Simulation summary

Calculations on P4/nmm LaSF(101) on Pnma CsPbBr3(010), fit 2 with r2SCAN+rVV10 with HSE06 band edges yield a valence band offset ΔEv (positive if lower in CsPbBr3) of -1.20 eV and a conduction band offset ΔEc (positive if lower in CsPbBr3) of -0.516 eV.
Calculations on the Fd-3m Ge(100)/C2/m BiSe2(100) heterojunction with r2SCAN+rVV10 with HSE06 band edges yield a valence band offset ΔEv (positive if lower in BiSe2) of 0.384 eV and a conduction band offset ΔEc (positive if lower in BiSe2) of 0.111 eV.
Calculations on Imm2 Cu2GeTe3(010)/F-43m InP(110) with r2SCAN+rVV10 yield a shortest interfacial contact distance of 2.23 angstrom and an interface dipole of -0.385 eV.
Calculations on P41212 TeO2(110) on P-3m1 Sm2O2S(0001) with r2SCAN+rVV10 yield an interfacial work of separation of 0.763 J m⁻², a shortest interfacial contact distance of 2.19 angstrom and an interface dipole of 0.0590 eV.
With r2SCAN+rVV10, we obtain for Ta(110) on YF3(111) (β-YF3 structure) (remark: this method failed a lab check: a work of adhesion's change between two substrates) an interfacial work of separation of 0.990 J m⁻², an interfacial work of adhesion (bounded above by 2γ of the metal) of 0.993 J m⁻² and a contact angle θ of 131 °.
Calculations on the P-1 HfZrO4(001) [baddeleyite (001)]/F-43m ZnS(100) heterojunction with r2SCAN+rVV10 with HSE06 band edges yield a valence band offset ΔEv (positive if lower in ZnS) of -2.21 eV and a conduction band offset ΔEc (positive if lower in ZnS) of -0.246 eV.
With r2SCAN+rVV10, we obtain for Pnma NiSi(011)/P42/mnm GeO2(101), fit 2 (remark: this method failed a lab check: work of separation) an interfacial work of separation of 1.96 J m⁻².
Calculations on I41/a HfGeO4(001)/P42/mnm SnO2(100) with r2SCAN+rVV10 yield an interfacial work of separation of 0.644 J m⁻², a shortest interfacial contact distance of 2.15 angstrom and an interface dipole of -0.547 eV.
With r2SCAN+rVV10, we obtain for Cmcm VB(010)/Fm-3m CaF2(110), fit 3 a shortest interfacial contact distance of 2.01 angstrom and an interface dipole of 2.18 eV.
With r2SCAN+rVV10 with HSE06 band edges, we obtain for PtSe2/WSi2N4 bilayer a conduction band offset ΔEc (positive if lower in WSi2N4) of -1.12 eV.
With r2SCAN+rVV10, we obtain for P42/mnm ZnF2(100) on Fd-3m Ge(110) an interfacial work of separation of 1.16 J m⁻², a shortest interfacial contact distance of 1.87 angstrom and an interface dipole of 0.465 eV.
Calculations on Ru2Si on BeTe(110) with r2SCAN yield an interfacial energy of 0.881 J m⁻².